Calculated properties

Crystal	Symmetry	Case	Functional	Surface energy [J/m²]
CsAgZrS3	Cmcm	(150) surface	r²SCAN+rVV10	0.48
AlWO$_{4}$ (aluminum tungsten oxide)	C2/m, No. 12	(31-1) slab	r2SCAN	1.48